Simulation summary

gaseous PtMe2(PMe3)⁻ (doublet, anion of: dimethyl(trimethylphosphine)platinum) was studied in ωB97X-D3(BJ), where its length of the shortest bond between central Pt and ligand C equals 2.113 Å, its longest Pt–C distance from the central atom to a ligand equals 2.143 Å, its Pt-P internuclear distance equals 2.192 Å, its ∠C–Pt–C equals 91 deg, its smallest C–Pt–P bond angle equals 93 deg and its max. bond angle C-Pt-P equals 176 deg.